Calculated properties

TM gives monoclinic tantalum tungsten nitride (TaW3N4) (space group No. 5) (remark: doubtful: it includes the strain energy of another functional's geometry) an energy of mixing from WN and TaN in the I41md structure of -6.087 meV/atom.
RPA@r2SCAN gives TaWN2 (space group Pc) an energy of mixing from WN and TaN in the I41md structure of 12.52 meV/atom.